Simulation summary

crystal	symmetry	system	functional	result
NaLiMn2O4	Imma	-	PBE+U	volume 10.2 Å^3/atom
Ni3Zn3Ge2 (nickel zinc germanide)	Pm, monoclinic	+0.5% equibiaxial strain in (001)	PBEsol	longest center-to-vertex distance in the Ni coordination polyhedron 2.744 Å; strain along the (001) plane normal -0.629 %
GaAlO3	Cm	-	PBEsol	volume 10.0 Å^3/atom
Li2O	Fm-3m	-	GLLB-SC	direction-averaged hole mass m_h (harmonic mean) 2.425 mₑ